First-principles data

Li3Mn5Te8 (P-4m2) by r2SCAN → heat of formation -0.61 eV per atom
SiC2 (P43212), (100) surface by r2SCAN (remark: may be polar) → surface formation energy 0.99 J m⁻²
TlBi (P63/mmc) by r²SCAN+rVV10 → volume per atom 31.1 Å^3/atom
Hf2SnN MAX phase (P63/mmc), spin-orbit: if heavy by the bands' velocities (r²SCAN, with PBEsol's spin-orbit correction) → Drude plasma energy at the r2SCAN level, with any correction for the spin-orbit interaction 5.54 eV
SiPF7 (P1) by r²SCAN+rVV10 → density ρ 2.41 g/cm³, cohesive energy of the solid 4.62 eV per atom
BaZnO2 (P3121) by r2SCAN → heat of formation -2.26 eV per atom
Nb3Mo3AlSi (R3) by r2SCAN → density ρ 8.14 g/cm³, ΔE vs. competing phases 57 meV atom⁻¹, cohesive energy of the solid 5.91 eV per atom, density of states at the Fermi energy 0.64 per eV per atom
Ta4O (I4/mmm) by PBEsol → heat of formation -0.74 eV per atom
TaBeB(11-2) slab (C2/m) by r2SCAN → WF 4.56 eV
Fe-langasite Sr3Fe3NbSi2O14 by r²SCAN+U → density ρ 4.33 g/cm³, ΔE vs. competing phases 13 meV atom⁻¹
MnFeAs2 (C2/m) by r2SCAN → total magnetic moment per atom 1.47 μ_B/atom
Mg5In2Ga (I4/mcm), (321) surface by r2SCAN → WF 3.84 eV
LiBaV2Si4O12 (C2/m) by r²SCAN+U → computed minimum vertical gap between the valence and conduction bands 1.47 eV
InAlF6 (R-3) by r2SCAN → compression modulus 30 GPa
BiSnSe3 (P21/m) by r²SCAN+rVV10 → heat of formation -0.38 eV per atom
Cd4As2Br3 (Pa-3) by HSE06 → computed minimum vertical gap between the valence and conduction bands 1.89 eV
HfV2O6 (C2/m) by r²SCAN+U → maximum local magnetic moment 0.73 Bohr magnetons, magnetisation μ0M 0.00 T, lowest energy among non-FM spin configurations, referenced to FM -1 meV per magnetic atom
Li11MgSi4 (P-43m) by r2SCAN → width of the transparency window above the lowest plasmon 0.79 eV, width of the spectral range with hyperbolic behavior 0.00 eV, CIE 1976 a,b chroma 38, L* value 41, a* 7, CIELAB b* -37
AgCu3O4 (P42/m) by r²SCAN+U → heat of formation -0.62 eV per atom
Tl2CaSiO4 (C2221) by r²SCAN+rVV10 → heat of formation -2.26 eV per atom
half-Heusler ZrRuTe by revTPSS → volume per atom 20.4 Å^3/atom
CsMgF3 (Pm-3m) by r2SCAN → density ρ 4.82 g/cm³, ΔE vs. competing phases 48 meV atom⁻¹, cohesive energy of the solid 4.46 eV per atom
TlF (Fm-3m) by optB86b-vdW → total magnetic moment per atom 0.00 μ_B/atom
NaY2S3 (P63/mmc) by r2SCAN → transport spin polarisation Pt (negative for minority spin) 0.00 %, ωp,min over all directions 0.96 eV, largest principal value of the plasma frequency tensor 3.93 eV, product of bulk resistivity and electron mean free path 29.5 10⁻¹⁶ Ω m², ρλ figure of merit along the optimum axis 20.3 10⁻¹⁶ Ω m², ρλ along the worst axis 336.5 10⁻¹⁶ Ω m²
CoNiSi4 (P4/mmm) by PBEsol → electron-phonon resistivity at 300 K along the direction of highest conductivity 6.58 uOhm cm, electrical resistivity anisotropy ratio (max/min) 1.15, Ziman resistivity ρe-ph at T = 77 K 0.59 uOhm cm, temperature coefficient of resistivity (TCR) due to electron-phonon scattering at 300 K 0.422 % per K, τ_Drude(300 K) 22.1 fs, unscreened plasma energy ħω_p calculated with the PBEsol functional 5.67 eV
Ti2BeB3 (Imma), spin-orbit: if heavy by r2SCAN → ρ(300 K) for 8 nm × 8 nm wire (r2SCAN, SOC-corrected where applicable) 25.5 uOhm cm
Hf3Ti2SnB8 (P-6m2) by phonons alone in r²SCAN, at 300 K → electron λ_mfp (300 K, r2SCAN) 25.9 nm
Be4WO7 (F-43m), temperature: 300 by HSE06 → largest principal value of the lattice thermal conductivity tensor at 300 K (HSE06, phonon BTE) 40.30 W/(m K), direction-averaged LTC in the isotopically pure limit at 300 K (phonon BTE at the HSE06 level) 41.28 W/(m K), Γ_4ph/Γ_total of heat-carrying modes (300 K, BTE, HSE06) 3.0 %, phonon mean free path at which the normalized cumulative κL reaches 0.5 (BTE with HSE06, T = 300 K) 146.9 nm, κph(300 K) along a from HSE06 Boltzmann transport calculations 40.30 W/(m K), κph,b (300 K, HSE06 BTE) 40.30 W/(m K)
KZr5N6 (R-3m) by r2SCAN → volume per atom 13.1 Å^3/atom
Bi7TaO16 (P-1) by r2SCAN → density ρ 9.27 g/cm³, ΔE vs. competing phases 9 meV atom⁻¹, cohesive energy of the solid 4.31 eV per atom
Pb2HgSe3 (R3m) by r²SCAN+rVV10 → density ρ 7.98 g/cm³, ΔE vs. competing phases 42 meV atom⁻¹, cohesive energy of the solid 2.98 eV per atom
BaMgCdAs2 (Cmme), carriers: both by HSE06 → minimum vertical separation between the two highest valence bands near the VBM (HSE06) 0.66 eV, e–h direction contrast at the HSE06 level 63.4, averaged effective mass of the heavier carrier type with the HSE06 hybrid functional 0.34 m_0